1. HgP₂ in P6₃/mmc, hexagonal, at 8 GPa: vdW-DF (remark: doubtful: it relaxed to a cell whose proportions differ from the given one's by over 8%) mean atomic volume 19.3 Å3/atom
2. VTi₃Zr₂C₆ in P4/mmm, tetragonal: DFT-r2SCAN lattice constant a 3.161 Å, lattice parameter c 13.23 Å, density ρ 5.641 g/cm^3, average distance from each atom to its closest neighbor 2.140 Å
3. SnInSb in F-43m, cubic: PBEsol+D3 E_f 0.17 eV per atom
4. As₂Te₅ in C2/m, monoclinic: r2SCAN+D3(BJ) (remark: without LO-TO splitting) top zone-centre optical mode 208 cm⁻¹
5. Li₄Rb₂PSb in Pmm2, orthorhombic: DFT-PBEsol (remark: without LO-TO splitting) top zone-centre optical mode 451 cm⁻¹
6. ThHfCl₈ in I-4m2, tetragonal: r2SCAN+SOC hole effective mass (harmonic mean over directions) 1.080 m_0
7. Rh2O3(II)-type Ga₂O₃, -1% uniaxial strain along [001]: GW (G₀W₀@r2SCAN) calculated bandgap 4.67 eV [lab value: unstrained Ga2O3 (β, C2/m): band gap 4.7 eV]
8. ZrTiPd in P4/nmm: DFT-PBEsol (remark: without LO-TO splitting) top zone-centre optical mode 294 cm⁻¹
9. Ca5S4Se in C2/m: DFT-r2SCAN (remark: without LO-TO splitting) top zone-centre optical mode 280 cm⁻¹
10. Li2CaSiSe4 in I-4: DFT-HSE06 (remark: without LO-TO splitting) top zone-centre optical mode 419 cm⁻¹
11. InPdCu in C2/m, monoclinic: DFT-HSE06 calculated bandgap 0.00 eV
12. ZnMg₂C₃N₆ in C2/m, monoclinic: DFT-HSE06 calculated bandgap 4.34 eV